{"formula": "amorphous phase of In-Ga-Zn-O with 1:4:1 cation stoichiometry", "case": "19 non-hydroxyl O atoms (those within 4 Å of the defect) at an O vacancy holding two H (charge +2; as one H on metal and a hydroxyl; the missing O was bonded to 3 Ga and 1 Zn; nearest metals Ga at 1.8 Å, Ga at 2.0 Å, Ga at 2.4 Å, Zn at 2.7 Å and Ga at 3.5 Å)", "xc": "r2SCAN", "remark": "not checked against measurements; a learned potential made the glass; without the cell's charged background, about 0.2 eV higher per unit of positive charge", "mean initial-state O 1s core-level shift (CLS) in binding energy vs. the same atoms without the defect [eV]": 0.20}